Computed values

When Be on Al's site next to Be on Al's site in wurtzite AlN (P63mc) (charge -1, spin 1/2, about Cs symmetry, nucleus: N with 1 Be at 1.77 Å and 2 Al at 1.88 Å, with the most spin) is calculated with HSE06, the a_iso(¹⁴N) is 21.5 MHz, the nitrogen-14 anisotropic hyperfine parameter (A∥ − a)/2 is 35.6 MHz, the ¹⁴N NQCC is 5.80 MHz, the quadrupole asymmetry parameter is 0.02, the integrated spin magnetization in the atom's Voronoi volume is 0.777 electrons and the s-projected spin magnetization within the atom's PAW sphere is 0.017 electrons.
We ran PBEsol on HSE06 geometries on Co on B's site in BN (F-43m) (charge -1, spin 3/2, about Td symmetry, nucleus: N with 4 B at 1.54 to 1.57 Å, 3.98 Å from the atom with the most spin, mean of 12 alike) and found that its a_iso(¹⁴N) is 1.59 MHz, its nitrogen-14 anisotropic hyperfine parameter (A∥ − a)/2 is 0.26 MHz, its ¹⁴N NQCC is -0.43 MHz and its integrated spin magnetization in the atom's Voronoi volume is 0.010 electrons.
We ran DD-PBE0 on HSE06 geometries on a Li-for-Ga substitution paired with a Mn-for-Ga substitution in wurtzite GaN (charge -2, spin 2, about Cs symmetry, nucleus: N with 1 Mn at 1.85 Å, 2 Ga at 1.89 Å and 1 Li at 2.16 Å, 1.85 Å from the atom with the most spin) and found that its a_iso(¹⁴N) is 0.47 MHz, its nitrogen-14 anisotropic hyperfine parameter (A∥ − a)/2 is -2.66 MHz, its ¹⁴N NQCC is -1.50 MHz and its integrated spin magnetization in the atom's Voronoi volume is -0.089 electrons.